{"formula": "orthorhombic Ca2TiO4", "sg": "Pbam", "case": "(111)-oriented surface", "xc": "r2SCAN", "ionization potential [eV]": 4.79}
{"formula": "A15 Nb3Sn", "sg": "Pm-3n", "xc": "G0W0@r2SCAN", "lifetime of electrons at 2 eV by G0W0 [fs]": 8.1, "inelastic mean free path of electrons at 2 eV by G0W0 [nm]": 4.4, "inelastic mean free path of electrons at 5 eV by G0W0 [nm]": 0.7, "lifetime of holes at 2 eV by G0W0 [fs]": 3.7, "inelastic mean free path of holes at 2 eV by G0W0 [nm]": 0.95}